Task: estimate the r²SCAN+rVV10 result for a Si2CN4(100)/Pd(111) junction (remark: this method missed its lab check).
Answer: static permittivity of the film along the normal 5.12